Q: What does DFT-PBEsol give for a (110) film of BaInTaO5 (about 11 Å thick (on the ordered crystal's own axes), with Ra for the outermost Ba)?
A: The nearest-neighbor distance averaged over all atoms is 2.040 Å, the thickness t measured between outermost atomic centres is 9.138 Å and the distance from a substituted site to the nearest host atom in the film is 2.592 Å.